First-principles data

| Compound | System | Theory | Remark | ¹⁷O quadrupole coupling constant (C_Q) [MHz] |
|---|---|---|---|---|
| amorphous InGaZnO4 of low density (5.53 g/cm³) | O atom (bonded to 3 Ga; 2.58 Å from the defect) at an O vacancy (charge +2; the missing O was bonded to 1 Ga and 3 Zn; nearest metals Ga at 2.3 Å, Zn at 2.6 Å, Zn at 3.1 Å, Zn at 3.5 Å and Ga at 3.6 Å) | HSE06 on r2SCAN geometries | such values missed their lab check; a learned potential made the glass | 5.49 |